Calculated properties

adsorbate-free Mo(110) surface, ordered monolayer of the phosphonic acid C4H11O3P (R-PO(OH)2 → RPO3H* + ½ H2, R = butyl), 4.09 molecules per nm², 2 per cell by rev-vdW-DF2 (remark: this kind of calculation missed its lab check; such changes were mostly too negative) -> work function shift relative to the uncoated surface -2.62 eV
the gas-phase dissociative electron attachment e⁻ + TiH2Cl2 → TiHCl2 + H⁻ by B2GP-PLYP-D3(BJ)//ωB97X-D3(BJ) (remark: not checked against measurements) -> thermodynamic threshold (T = 0 K) 1.70 eV
Y- and Ta-codoped o-ZrO<sub>2</sub> (Pca2₁), Y at 6.25% and Ta at 6.25% of the cation sublattice, (001) film at -2% biaxial strain, one quasi-random Zr28Y2Ta2O64 cell, uniform polarization reversal with the polar and spacer layers swapping roles by HSE06 on r2SCAN+rVV10 geometries (remark: not checked against measurements) -> ferroelectric switching barrier 36.7 meV per formula unit
amorphous SiO2 with 4.1 OH per nm², band of the antisymmetric Si-O stretch of O bonded to two Si (one mode per cell) at the reacting site after the step O-H* + SiMe3(OEt) → O-SiMe3* + EtOH, 1.5 nm² cell by r2SCAN+rVV10 (remark: not checked against measurements; one small patch, and a learned potential made the glass; the product may have lower forms) -> out-of-plane IR intensity per cell 150 km/mol
amorphous InGaZnO<sub>4</sub> with a low mass density of 4.75 g cm⁻³, O atom (bonded to 2 In and 1 Ga; 1.81 Å from the defect) at interstitial H (charge -1; as a hydroxyl; nearest metals Ga at 2.4 Å, Ga at 2.5 Å, Zn at 2.5 Å, Zn at 3.2 Å and In at 3.4 Å) by r2SCAN (remark: such values missed their lab check; a learned potential made the glass; metals trap two of the electrons, and in HSE06 such forms are almost never as stable as charge +1; includes a lasting rearrangement of the glass; the sign means little, as η is near 1) -> nuclear quadrupole coupling constant C_Q of ¹⁷O 2.66 MHz, EFG tensor asymmetry 0.97
gaseous B(PH3), name: (phosphine)boron by ωB97M-V//ωB97X-D3(BJ) (remark: a ground state's spin is unsure) -> relative electronic energy of the quartet state (doublet = 0) 0.43 eV
the gas-phase reaction FeBr → Fe + Br by a collision-limit estimate on ωB97M-V//PBE0-D3(BJ) (remark: not checked against measurements; unsure, as CCSD(T) disagrees; a ground state's spin is unsure) -> log10 of an upper bound on the high-pressure rate constant in s⁻¹ at 200 °C -15.7, log10 of an upper bound on the high-pressure rate constant in s⁻¹ at 300 °C -10.4, log10 of an upper bound on the high-pressure rate constant in s⁻¹ at 400 °C -6.6
bare RuAl(110), Cl atom (bonded to Si, and to Ru of the surface; one of 2 alike) of intact adsorbed SiH2Cl2, coverage 1.00 per nm² by r2SCAN ΔSCF on r2SCAN+rVV10 geometries (remark: not checked against measurements; at best metastable, as a reacted form is lower) -> Cl 2p3/2 XPS chemical shift referenced to Cl bonded to Si in the free SiH<sub>2</sub>Cl<sub>2</sub> molecule after addition of the adsorbate-free surface's work function -1.08 eV, initial-state contribution to the Cl 2p3/2 core-level shift relative to Cl bonded to Si in gas-phase SiH<sub>2</sub>Cl<sub>2</sub>, with the work function of the adsorbate-free surface added 1.51 eV, core-hole screening part of the Cl 2p3/2 CLS relative to Cl bonded to Si in an isolated SiH<sub>2</sub>Cl<sub>2</sub> molecule, with the pre-adsorption surface work function added to the binding energy -2.59 eV
Ge (Fd-3m), boron replacing germanium at the intrinsic stacking fault on the (111) plane, charge 0, with its carrier, as in a heavily doped crystal by r2SCAN (VASP) (remark: not checked against measurements) -> E<sub>seg</sub> at the site nearest the fault plane, negative for binding 0.045 eV, E<sub>seg</sub> at the most stable site near the fault, negative for binding -0.010 eV
C adatom on Ru(0001) precovered with 9.8 CO per nm², 1.02 nm² cell by optB88-vdW//rev-vdW-DF2 (remark: the same calculation in rev-vdW-DF2 missed its lab check on clean surfaces) -> reaction energy of formation from gaseous CH<sub>4</sub> and gaseous H<sub>2</sub> 1.71 eV, change in E<sub>ads</sub> with respect to the pristine surface (positive = less strongly bound) 0.56 eV
BaF<sub>2</sub>(111) facet, reaction Ba* + 2 F* + 2 PEt3(g) → Ba vacancy + BaF2(PEt3)2(g) at a top Ba atom (originally bonded to 7 F), 1.48 nm² cell by HSE06-D3(BJ)//r2SCAN+rVV10 (remark: not checked against measurements) -> ΔE<sub>overall</sub> per atom removed 4.49 eV
Hf(NMe2)4 adsorbed on hydroxylated monoclinic HfO2(-111), with 2.3 terminal OH, 2.3 bridging OH and 2.3 H2O per nm², coverage 0.76 per nm², reacted: split into HfC6H19N3 (with H from the surface, on Hf and O) and C2H7N (with H from the surface, unbound), 1 Hf-N bond opened by RPBE-D3//r2SCAN+rVV10 (remark: not checked against measurements; other products may be lower) -> reactive adsorption energy E<sub>ads</sub> vs. gas-phase adsorbate (more negative = stronger binding) -3.38 eV